| formula | space group | system | theory | result |
|---|---|---|---|---|
| FeMo₂O₄ | I4₁/amd, tetragonal | - | hybrid DFT (HSE06) | mean altermagnetic splitting in HSE06 0.058 eV |
| ZnAlPO | P4/nmm | - | r²SCAN+rVV10 | formation energy -1.39 eV/atom |
| TiVGa | P63/mmc | (10-12) surface | DFT-PBEsol | work function 4.20 eV |
| AgInZrTe₄ | Cm, monoclinic | - | r²SCAN+rVV10 | density 6.35 g/cm³; energy above competing phases 64 meV/atom; cohesive energy 3.69 eV/atom; states at Fermi level 0.18 per eV per atom |